Calculated properties

We ran HSE06 hybrid DFT on FeRuN4 (space group #10) (m/n superlattice, m = 1, n = 1) and found that its computed E_g is 0.00 eV.
We ran r2SCAN meta-GGA on Mg2ZrTiO6 (space group #146) (m/n superlattice, m = 2, n = 2) and found that its computed E_g is 3.94 eV.
When Ta4ReWMnCr (space group #25) (m/n superlattice, m = 1, n = 1) is calculated with DFT-LDA, the computed E_g is 0.00 eV.
When InGa2As2Sb (space group #44) is calculated with MS2, the computed E_g is 0.00 eV.